With GGA-PBEsol, we obtain for the intermetallic Ca$_{3}$RhCu(001) surface (space group Pmmn) (6.5-Å-thick slab) (remark: doubtful) a DOS within ~0.2 eV of E$_{F}$ of 0.292 states/eV per atom.
Calculations on the intermetallic CrIrCo$_{2}$(010) surface (space group Cmcm) (8.8-Å-thick slab) with GGA-PBEsol (remark: doubtful) yield a DOS within ~0.2 eV of E$_{F}$ of 1.473 states/eV per atom, a spin polarization around the Fermi energy of 22.45 % and a max. atomic spin moment m$_{s}$ of 1.907 Bohr magnetons.
With r²SCAN, we obtain for the intermetallic Rh$_{4}$PtGa$_{5}$(110) surface (space group P4/mmm) (6.2-Å-thick slab) a DOS within ~0.2 eV of E$_{F}$ of 0.491 states/eV per atom.
Calculations on the intermetallic TaPt$_{3}$Ni(001) surface (space group C2/c) (6.7-Å-thick slab) with r²SCAN yield a DOS within ~0.2 eV of E$_{F}$ of 0.855 states/eV per atom.